Simulation summary

Task: estimate the r2SCAN result for tetragonal MnCo2Al3 in P4/mmm, tetragonal.
Answer: closest Co–Al contact distance 2.44 Å and closest Mn–Al contact distance 2.60 Å

Task: estimate the r2SCAN result for tetragonal YCuAuSi2 in I-4m2, tetragonal.
Answer: C11 205 GPa, C12 64.9 GPa, C13 94.9 GPa, C33 230 GPa, C44 82.9 GPa and C66 48.7 GPa